DFT results

Crystal	Symmetry	Case	Theory	Remark	Total magnetic moment per atom [μB/atom]	experimental value
KCrO2	C2/m	-	PBEsol	-	0.0	-
orthorhombic Ba2LaMn4O8	Cmmm, orthorhombic	-	r²SCAN	-	1.2	-
orthorhombic TiFe3Co2	Cmmm, orthorhombic	-	RPBE	doubtful	1.6	-
CsCl-type MnPd	-	-	SCAN	-	0.0	-
CoV2RuO6	R3	-	r²SCAN	doubtful	0.5	-
pyroxene-type iron metagermanate	-	-	PBE+U	-	0.0	-
BePr3PSe4	P-43m	at 1 GPa	r2SCAN+D4	-	0.7	-
monoclinic Mg2CuV2O8	P2_1/c, monoclinic	-	PBE+U	-	0.1	-
MoTe2	Pa-3	-	LDA	-	0.6	-
rhombohedral Mn3PO4F3	R3, rhombohedral	-	r²SCAN	-	0.0	-
trigonal YNdO3	P3m1, trigonal	at 4 GPa	PBE	-	0.6	-
tetragonal SrFe2GeO6	P4/mmm, tetragonal	at 2 GPa	HSEsol	-	0.8	-
orthorhombic Mn2AlO4	Imma, orthorhombic	(001) in-plane biaxial strain of +1%	PBE	-	0.0	-
L21 Ni2MnSn	-	(111) in-plane biaxial strain of -2.25%	PW91	-	1.0	unstrained Ni2MnSn (Heusler, Fm-3m): saturation moment per atom = 1.01 μB (10 K)
tetragonal Ni2CoPtAl4	P4/mmm, tetragonal	lattice fixed to that of Ru2CoPtAl4	PBEsol	-	0.0	-
FeLiOS	P4/nmm	-	PBEsol	not the ground state	1.1	-
hexagonal MoVS4	P-6m2, hexagonal	(0001) in-plane biaxial strain of +0.5%	LDA (VWN)	-	0.0	-
BaCo2Ge2O7	Cmcm	-	PBE+U	-	0.0	-
L10 iron palladium	-	-	PBE	-	1.6	FePd (disordered fcc, Fm-3m): saturation moment per atom = 1.5 μB (298 K, atomically disordered)
kagome LuMn6Sn6	P6/mmm	+2% biaxial strain in the (0001) plane, other dimensions held	PBE	-	1.0	-
rhombohedral RuCoNi2Al4	R-3m, rhombohedral	+1.6% biaxial strain in (0001), no Poisson relaxation	PBE	-	0.2	-
rhombohedral AgCrS2 (silver chromium disulfide)	R3m, rhombohedral	-	PBEsol+U	-	0.8	-
hexagonal WMoCo6	P-6m2, hexagonal	at 5 GPa	PBEsol	-	0.2	-
orthorhombic Co2Ge (dicobalt germanide)	Pnma, orthorhombic	(010) in-plane biaxial strain of +2%	PBE	-	0.3	-
Ba2VTeO6	R-3m	-	r²SCAN	-	0.0	-
tetragonal Ni3Ta	I4/mmm, tetragonal	lattice fixed to that of Ni3Fe	PW91	-	0.0	-
La2InFeO6	R-3	-	PBEsol	-	0.5	-
Sc2MnS4	Fd-3m	-0.8% uniaxial strain along [001]	PBE	-	0.7	-
monoclinic CuZn2O3	C2, monoclinic	-	PBEsol	doubtful	0.2	-
tetragonal Mn6RuPdN2	P4/mmm, tetragonal	-	PBE	doubtful	1.2	-
cubic RhCo	Pm-3m, cubic	-	PBEsol	-	1.5	-
trigonal Mo2V2S7Te	P3m1, trigonal	(0001) in-plane biaxial strain of -2%	PBE+D3(BJ)	-	0.1	-